DFT (r2SCAN) predicts that rhombohedral Mg3Ga2Se6 [R3] has an elastic shear modulus of 17 GPa and a Young modulus of 45 GPa.